Calculated properties

Al6TaV [P4/mmm]
functional: GGA-PBEsol
lowest optical phonon at the zone centre (negative if imaginary): 138.2 cm⁻¹

GaLi2ScTe4 [I-4]
functional: r²SCAN
lowest optical phonon at the zone centre (negative if imaginary): 46.26 cm⁻¹
mean electronic relative permittivity: 6.029
long-wavelength refractive index (mean over directions): 2.455

Al3As4GaIn2P2 [Cm], 4 GPa
functional: GFN1-xTB (tight binding)
lowest optical phonon at the zone centre (negative if imaginary): -41.72 cm⁻¹

CsVBr6 [C2/m]
functional: GGA-PBEsol
lowest optical phonon at the zone centre (negative if imaginary): 25.80 cm⁻¹

Al2GaN3 [P63mc], 4 GPa
functional: GGA-PBEsol
lowest optical phonon at the zone centre (negative if imaginary): 86.18 cm⁻¹
mean lattice thermal conductivity at 300 K: 160.9 W/(m K)
lattice thermal conductivity across the c axis at 300 K: 194.8 W/(m K)
lattice thermal conductivity along the c axis at 300 K: 93.26 W/(m K)
mean lattice thermal conductivity at 300 K with a single isotope of each element: 169.0 W/(m K)

La2O6PdZn [R-3]
functional: MACE-MPA-0+D3(BJ) (machine-learned potential)
lowest optical phonon at the zone centre (negative if imaginary): 43.08 cm⁻¹

Cd2SSe4Zn3 [R3m]
functional: r²SCAN
lowest optical phonon at the zone centre (negative if imaginary): 28.17 cm⁻¹
mean lattice thermal conductivity at 300 K: 6.574 W/(m K)
lattice thermal conductivity across the c axis at 300 K: 7.393 W/(m K)
mean lattice thermal conductivity at 300 K with a single isotope of each element: 6.795 W/(m K)

P2Se [P21/m]
functional: DFT-LDA
lowest optical phonon at the zone centre (negative if imaginary): 71.94 cm⁻¹

GePd5 [C2/m]
functional: PET-OMat-S (machine-learned potential)
lowest optical phonon at the zone centre (negative if imaginary): 67.84 cm⁻¹

MAX-phase InNZr2
functional: HSE
lowest optical phonon at the zone centre (negative if imaginary): 66.60 cm⁻¹

B4BiP2Sb [P-4m2]
functional: HSE
lowest optical phonon at the zone centre (negative if imaginary): 94.11 cm⁻¹

N2ScZr [P4/mmm], ε_[110] = -1.5%, uniaxial
functional: PET-OMAD-S (machine-learned potential)
lowest optical phonon at the zone centre (negative if imaginary): 241.7 cm⁻¹